Task: estimate the transition-state theory on optB88-vdW//r²SCAN+rVV10 (no better than guessing on published processes) result for the initial uptake of bis(ethylcyclopentadienyl)ruthenium after the inhibitor (dimethylamino)trimethylsilane (100 Pa; a full layer wherever it stays) on amorphous WO3 with 4.1 OH per nm² (a model of tungsten's native oxide) versus methylated amorphous SiO2 (a model of SiOCH), with 2.8 Si-CH3 and 1.4 OH per nm² (precursor at 10 Pa) (remark: r2SCAN+rVV10 missed its lab check on sticking probabilities; first steps on ideal surfaces, not a film's selectivity; one patch of a glass that a learned potential made; the slab may have a lower form; this approach missed its lab check on selectivity; uptake on oxidised W is rough).
Answer: log10 of the uptake rate on oxidised W over that on SiOCH (150 °C) -11.2, log10 of the uptake rate on oxidised W over that on SiOCH (250 °C) -10.0 and log10 of the uptake rate on oxidised W over that on SiOCH (350 °C) -9.2